{"formula": "NaGaTe2", "sg": "I4/mcm", "case": "temperature: 300", "xc": "Boltzmann equation in r²SCAN+rVV10", "isotropically averaged lattice contribution to the thermal conductivity at 300 K (vdW-corrected r2SCAN) [W m-1 K-1]": 1.07, "worst-direction phonon thermal conductivity k_ph at 300 K (Boltzmann transport, r2SCAN) [W m-1 K-1]": 0.57, "κ_L anisotropy (max/min) at 300 K from the r²SCAN phonon BTE": 3.68, "average relative linewidth ⟨Γ/ω⟩ at 300 K from the r2SCAN phonon Boltzmann equation [%]": 5.56, "coherence fraction κ_C/(κ_P + κ_C) at 300 K from r2SCAN BTE calculations [%]": 10.34}